Simulation summary

Crystal	Symmetry	Method	Result
AgGeIrO$_{6}$	C2/c	r2SCAN meta-GGA	net spin moment 0.00 μ_B/atom
Mg$_{2}$Pd$_{9}$Ag	P4/mmm	r2SCAN meta-GGA	absorption cross section per unit volume of a small sphere in water from 400 to 700 nm 19 μm²/μm³; absorption cross section per unit volume of a small sphere in water from 700 to 1350 nm 4.5 μm²/μm³